Calculated properties

ordered Ta₁.₅Nb₁.₅Sn (space group Pmm2) was studied in DFT (PBE) (remark: doubtful), where its density of states N(E) averaged over approximately EF ± 0.4 eV equals 0.953 states/eV per atom.